At the optB88-vdW//r2SCAN+rVV10 level, the reaction O-H* + Ta(NMe2)5 → O-Ta(NMe2)4* + HNMe2 (Ta(NMe2)5 = pentakis(dimethylamido)tantalum) at a full inhibitor layer of bis(dimethylamino)dimethylsilane (bound by SiMe2(NMe2)2 + H* → SiC4H12N* + C2H7N; 2.1 per nm²) on amorphous SiO2 with 4.1 OH per nm² (1.45 nm² cell) (remark: not checked against measurements; an unconfirmed saddle; one patch of a glass that a learned potential made; the slab has a lower form) shows a transition-state energy relative to the separated reactants of 0.09 eV, an E_a from the adsorbed state of 1.23 eV and a transition-state energy difference between the inhibited and uninhibited surfaces (inhibited − uninhibited, each at its best site) of 1.55 eV.